- CrNb₅ [Cmmm], at 20 GPa: r2SCAN meta-GGA longest Cr–neighbour distance in the first coordination sphere 2.757 angstrom, ΔV/V -8.924 %